Simulation summary

zinc-blende cobalt(II) oxide [F-43m] / r²SCAN+U+rVV10 / net spin moment: 0.00 μB/atom